Calculated properties

At the DFT (PBE) level, tetragonal ordered Ba₀.₅Sr₀.₅MnO₃ (P4/mmm) (remark: not the ground state) shows a density of states at the Fermi level of 0.407 states/eV per atom, a spin polarisation near the Fermi level of 53.35 % and a largest spin moment on one atom of 2.878 μB.